First-principles data

Pt$_2$InSb in P$\bar{6}$m2 by DFT-r2SCAN -> surface energy γ of the lowest-energy face in its most stable termination 0.81 J/m2, work function Φ for the most stable facet and termination 4.87 eV
(100) Y$_4$Pt$_3$Ga surface in Pm by DFT-r2SCAN -> E$_{surf}$ 1.25 J/m2